| Crystal | Symmetry | System | Theory | Remark | Effective mass of electrons [m0] |
|---|---|---|---|---|---|
| CFN | I4mm | - | rVV10 | - | 0.79 |
| Al<sub>5</sub>N<sub>3</sub>O<sub>3</sub> | Pmm2 | - | DFT (PBEsol) | - | 0.52 |
| C10H10O4Te2 | P-1 | at 0.5 GPa | SG4 | doubtful | 1.73 |
| tantalum cobalt silicide TaCoSi | F-43m | - | DFT (r2SCAN) | - | 1.49 |